O9V4 in Pnma, ε_[010] = +1.5%, uniaxial by TM (remark: doubtful: the average over energy may be far from the value at the Fermi level itself, and can even change the other way) → density of states within about 0.4 eV of the Fermi level 0.211 states/eV per atom
O6Pd2SeTe in Cm, ε_[010] = +2%, uniaxial by HSE → calculated smallest direct gap 2.748 eV, hole mass (harmonic mean over directions) 2.233 m_e
wolframite-type magnesium tungsten oxide in P2/c, ε_biax = +1% in the (001) plane by DFT-LDA → mean electron mass 2.00 electron masses
Ir2Nb3Zr3 in Pmm2 by PBEsol+DMFT → largest lasting moment of a d shell in the paramagnet 0.106 μB, largest instantaneous moment of a d shell 1.742 μB, mass enhancement of the quasiparticles 1.049